At the rev-vdW-DF2//r2SCAN+rVV10 level, the reaction Mo(C6H6)2 → Mo(C6H6)* + C6H6 at a full inhibitor layer of bis(dimethylamino)dimethylsilane (bound by SiMe2(NMe2)2 + H* → SiC4H12N* + C2H7N; 1.8 per nm²), less one molecule per cell, on amorphous Al₂O₃ with 7.2 OH/nm² (simulation cell cross-section 1.11 nm²) (remark: not checked against measurements; a structure isn't fully relaxed; one patch of a glass that a learned potential made; the slab has a lower form) shows a reaction energy to the fully separated products, referenced to the separated reactants of 1.79 eV. According to optB88-vdW//rev-vdW-DF2, the reaction Ti(NH2)(Cp)* → TiCp(NH)* + H* on N/Ti-terminated TiN(100) (remark: this method puts whole depositions too far uphill) has a reaction energy with each species adsorbed separately of 0.54 eV. At the RPBE//rev-vdW-DF2 level, decomposition of adsorbed CH₃C(C)CC(CH)CH₃ to adsorbed CH₃C(C)CCCH₃ and adsorbed CH on the Ru(101̄1) surface (remark: not checked against measurements) shows a reaction energy with each species adsorbed separately of -0.77 eV. At the RPBE//rev-vdW-DF2 level, the reaction Mo((CH3)3CN)2Cl2* + Zn* → Mo((CH3)3CN)2Cl* + ZnCl* on Mo(110) (remark: this method puts whole depositions too far uphill) shows a reaction energy with each species adsorbed separately of 0.41 eV.